First-principles data

Mn2Fe (C2/m), (100) surface, 8.6 Å film
functional: r2SCAN meta-GGA
remark: doubtful
work function: 3.96 eV

LaPd5Ag2 (I4/mmm), (100) surface, 10.4 Å film
functional: r2SCAN meta-GGA
work function: 4.10 eV